r²SCAN predicts that Cd<sub>3</sub>Sb<sub>5</sub>O<sub>14</sub> (P1) has a magnetic moment per atom of 0.00 Bohr magnetons per atom.